a regular O atom (as a self-trapping site) near the interface of amorphous Al2O3 on amorphous InGa3Zn2O8, 1.9 Å into the amorphous Al2O3 from interface 2, at a site bonded to 2 Al, Fermi level at the VBM of amorphous InGa3Zn2O8 / DFT (r2SCAN) (remark: one site in one model; not checked against measurements) / formation energy relative to the as-built neutral site at charge 0: 0.00 eV
regular O atom (as a self-trapping site) near the interface of SiO2 on the polar faces of 4H-SiC, 1.0 Å into the amorphous SiO2 from interface 1, the Si face, (0001), of 4H-SiC against SiO2, at a site bonded to 2 Si, Fermi level at the VBM of 4H-SiC / DFT (r2SCAN) (remark: one site in one model; not checked against measurements) / formation energy relative to the as-built neutral site at charge 0: 0.00 eV
regular Hf atom (as a self-trapping site) near the interface of HfO2/nitrided SiO2 on Si(001), 0.5 Å into the amorphous SiO2 from interface 3, the second interface of SiO2 with HfO2, at a site bonded to 2 N + 3 O, Fermi level at the VBM of Si / HISS (remark: one site in one model; not checked against measurements) / formation energy relative to the as-built neutral site at charge 0: 0.00 eV